Simulation summary

Mo(CO)₆ on fluorinated wurtzite ZnO(101̄0) with 11.9 F/nm² (coverage 0.75 per nm², intact) was studied in r2SCAN+rVV10 (remark: the surface is metastable, as it has a lower form), where its minimum non-bonding separation of adsorbate O from surface Zn equals 2.90 Å and its largest Mo-C bond length change upon adsorption equals -0.021 Å.